Simulation summary

Q: What does r2SCAN give for a Ga dangling bond (backed by three N) with Ge in place of the Ga near the interface of SiO2 on the polar faces of GaN (distance from interface 1 0.7 Å, within GaN, (0001) Ga-face in contact with SiO2) (remark: one site in one model; shallow levels aren't counted)?
A: The stable charge state at the VBM of GaN is 2 e and the q(E_F = E_CBM), GaN is 0.00 e.

Q: What does HISS give for an interstitial H atom near the interface of Al2O3 with GaN(0001) (Al2O3 on N-face GaN(000-1), interface 2, 3.5 Å deep in the GaN, 1 N neighbours for q = +1, 3 Ga for q = -1) (remark: one site in one model; shallow levels aren't counted; its depth differs with its charge)?
A: The stable charge state at the VBM of GaN is 1 e and the q(E_F = E_CBM), GaN is -1 e.